DFT results

SrPd5Te2 in Immm | r2SCAN | Fermi-level density of states 0.53 per eV per atom
LaZr2Ga2 in I4/mmm | r2SCAN | Fermi-level density of states 0.74 per eV per atom
SrMgCu2 in Pmmn | r2SCAN | Fermi-level density of states 0.46 per eV per atom
TcAl12 in Im-3 | r2SCAN | Fermi-level density of states 0.21 per eV per atom
Tl3AgMn2Se6 in C2/m | r2SCAN | Fermi-level density of states 0.45 per eV per atom
Zr3Rh2Au3 in P-62m | r2SCAN | Fermi-level density of states 0.59 per eV per atom
Pd2Se3 in R-3c | r2SCAN | Fermi-level density of states 0.46 per eV per atom
ZrMnRuRh in F-43m | r2SCAN | Fermi-level density of states 0.77 per eV per atom
VMo14Cr in P4/mmm | r2SCAN | Fermi-level density of states 0.48 per eV per atom
ZnCo4Se8 in F-43m | r2SCAN | Fermi-level density of states 0.69 per eV per atom
CaAu2Ga4 in Pnma | r2SCAN | Fermi-level density of states 0.30 per eV per atom
Ca4ZnAl3 in Pmm2 | r2SCAN | Fermi-level density of states 0.49 per eV per atom